First-principles data

## clean rutile TiO2(110), surface O atom (bonded to 2 Ti, and to Mo of the adsorbate; level with the adsorbate-free surface's top heavy atom; one of 2 alike) beside the adsorbed product of the step MoO2Cl2 → MoO2Cl* + Cl*, at a coverage of 0.87/nm²
HSE06 ΔSCF on r²SCAN+rVV10 geometries results
remark: its lab check passed, but had no case like this; the product may have lower forms
O 1s XPS peak position on a binding-energy scale zeroed at the adsorbate-free surface's vacuum level and calibrated with one measured line: 536.09 eV
XPS chemical shift of O 1s from the substrate component: -0.05 eV

## amorphous InGaZnO4 (quenching rate = 270 K/ps) with one O atom replaced by N, where the host O had one 1.82 Å bond to Ga and two bonds to In of 2.14 and 2.32 Å
hybrid DFT (HSE06) results
remark: a learned potential made the glass; not checked against measurements, and a related check on crystals missed; the RPA puts such levels lower in energy; one site in one model
(+1/-1) defect level below the bottom of the conduction band: 0.59 eV

## Zn(C2H5)2(a) → Zn(C2H5)(a) + C2H5(a) on the molybdenum (110) surface
rev-vdW-DF2 results
remark: the saddle has no imaginary mode on a rigid slab; it probably has a faster way to split
Zn-C separation at the saddle point for the dissociating bond: 2.63 Å
q_Bader(ads) at the TS: -0.39 e
ΔE_ZPE‡ for the forward reaction: -0.02 eV

## hydrogenated amorphous silicon, with 10% H (modelled as H12Si108), one NO molecule, at one cell's lowest site, centred 2.33 Å from the nearest atom of the undisturbed glass, closest contact N to H 2.24 Å
rev-vdW-DF2 on r²SCAN+rVV10 geometries results
remark: not checked against measurements; a learned potential made the glass; the search can miss sites where the gas takes an electron or reacts; for the intact gas, which may also react with the glass
binding energy of the dissolved species in the host (free gas as zero, negative if bound): -0.21 eV

## amorphous phase of In-Ga-Zn-O with 2:1:3 cation stoichiometry, O atom (bonded to 1 In, 1 Ga and 1 Zn; 2.79 Å from the defect) at an O vacancy holding one H (charge -1; as H on metal; the missing O was bonded to 2 In, 1 Ga and 1 Zn; nearest metals In at 2.1 Å, Zn at 2.1 Å, Ga at 2.1 Å, In at 2.2 Å and Zn at 3.3 Å)
LAK on r²SCAN geometries results
remark: such values missed their lab check; a learned potential made the glass; metals trap two of the electrons, and in HSE06 such forms are almost never as stable as charge +1; includes a lasting rearrangement of the glass
¹⁷O QCC (C_Q): 4.31 MHz

## prereaction complex for SiCl3(CH2CH2CH3)(g) + HOSiH2OSiH2OH(g) → SiCl2(CH2CH2CH3)(OSiH2OSiH2OH)(g) + HCl(g), singlet; second reactant: a molecular model of a pair of neighbouring silanols; surface modeled: silica
ωB97X-D3(BJ) results
Si-Cl internuclear distance for the bond broken in going from reactants to products: 2.05 Å
Mayer bond order for the silicon–chlorine bond that undergoes cleavage in the reaction: 1.15
H-O internuclear distance for the bond broken in going from reactants to products: 0.96 Å
Mayer bond order for the hydrogen–oxygen bond that undergoes cleavage in the reaction: 0.91
separation of the silicon and oxygen atoms between which the reaction forms a bond: 4.29 Å
Mayer bond index of the Si-O bond that the reaction creates: 0.00

## OH/NH-terminated β-Si3N4(0001) (6.0 OH/nm², 6.0 NH/nm²), etch step (*N)2(*NH)Si(OH) + HF(g) → (*N)(*NH)SiF(OH) + *NH (HF breaking the Si-N back bond (to *N), with a neighbouring group of the surface as the proton's relay), cell area 1.50 nm²
transition-state theory on HSE06-D3(BJ)//r²SCAN+rVV10 with a CCSD(T) cluster correction results
remark: r2SCAN+rVV10 missed its lab check on barriers; the surface is metastable, as it has a lower form
log₁₀ of the barrier-crossing rate (s⁻¹ per free site) from the gas phase at 25 °C and 1 Torr: -18.6
log₁₀ of the barrier-crossing rate (s⁻¹ per free site) from the gas phase at 250 °C and 1 Torr: -9.6
log₁₀ of the barrier-crossing rate (s⁻¹ per free site) from the gas phase at 600 °C and 1 Torr: -4.8
base-10 logarithm of the first-order rate constant in s⁻¹ for reaction of the adsorbed reactant at 25 °C: -15.6
base-10 logarithm of the first-order rate constant in s⁻¹ for reaction of the adsorbed reactant at 250 °C: -3.6
base-10 logarithm of the first-order rate constant in s⁻¹ for reaction of the adsorbed reactant at 600 °C: 2.8

## Ga (Cmcm), r2SCAN structure, axes a < c < b
hybrid DFT (HSE06) results
remark: the lattice has imaginary phonons at 295 K in one or more functionals
G/A (ballistic) across (111): 1.09 ×10¹⁵ S/m²

## bond scission in HCOOH* to give HCO* and OH* on Rh(111) with a pre-existing CO adlayer of density 6.0 nm⁻², supercell area of 1.01 nm²
harmonic transition-state theory on r²SCAN+rVV10//rev-vdW-DF2 results
remark: the same calculation in rev-vdW-DF2 missed its lab check on clean surfaces' barriers; the barrier may be too high, as the path starts above the reactants' lowest state; the slab's lower magnetic state isn't used
200 °C forward rate constant, log10(k/s⁻¹): 4.9
300 °C forward rate constant, log10(k/s⁻¹): 6.1
400 °C forward rate constant, log10(k/s⁻¹): 6.9
common logarithm of the rate constant of the back reaction in s⁻¹ per site, at 300 °C and unit coverages: 6.5

## HfF4 in its bulk form (C2/c), etch reaction HfF4(s) + 4 HCOOH(g) → Hf(HCOO)4(g) + 4 HF(g)
rev-vdW-DF2//r²SCAN+rVV10 results
remark: only r2SCAN+rVV10 has a lab check's verdict
energy change of the overall reaction per etched atom: 2.89 eV

## bare Co(0001), reaction Ru(dmbd)(CO)3 → Ru(dmbd)(CO)2* + CO* (Ru(dmbd)(CO)3 = tricarbonyl(2,3-dimethylbutadiene)ruthenium), 0.84 nm² cell
r²SCAN+rVV10 results
remark: not checked against measurements
ΔE_rxn (separated reactants → adsorbed products, surface annealed): -3.27 eV

## substitutional zinc (Zn_Al) near the interface in an amorphous Al2O3-on-InGaZn4O7 stack, both layers amorphous, within a-InGaZn4O7, 0.4 Å beyond interface 1, first shell of 5 O
TASK results
remark: one site in one model; one charge is only metastable; the glass itself may hold the carrier; the same calculation in HSE06 missed its lab check
ε(0/-1) − E_VBM, a-InGaZn4O7: -0.09 eV

## Cl at the Ir(111)/α-Al2O3(0001) coincidence interface with Al-terminated α-Al2O3, most open Ir site substituted (one solute per 0.77 nm²), 3:1 commensurate cells, misorientation 30°, Al2O3 strains -1.1% and -1.1%
DFT (r2SCAN) results
remark: not checked against measurements; an idealized interface, with no sites tried inside the Al2O3; the cell's two interfaces act on each other across the thin layer
dopant or impurity segregation energy, bulk Ir substitutional site as zero (negative if trapped): -2.17 eV

## gas-phase reaction SiMe3(vinyl) → SiMe3 + vinyl
PBE0-D3(BJ) results
remark: not checked against measurements
bond dissociation enthalpy (BDE) at 298 K: 402.3 kJ/mol
reaction entropy at 298 K and 1 bar: 176 J/(mol K)

## third transition state in the aqueous oxidation of the Ge-H bond of GeF3-H by H2O2, 3 further explicit waters, etchant at 1 mol/L, multistep oxidation; at this point: H-O forms, Ge-H breaks and O-O breaks
B3LYP-D4/C-PCM results
d(Ge–H) for the bond to the leaving group: 1.625 Å
imaginary frequency magnitude: 804 cm⁻¹

## NbReSi (P-62m), geometry optimized at the r²SCAN level
hybrid DFT (HSE06) results
product of bulk resistivity and electron mean free path for current along a, with constant mean free path: 31.8 ×10⁻¹⁶ Ω m²
ρ₀λ product along c (constant mean free path approximation): 11.0 ×10⁻¹⁶ Ω m²
ρ·λ (constant-MFP model, with ρ taken as 3/Tr σ): 19.5 ×10⁻¹⁶ Ω m²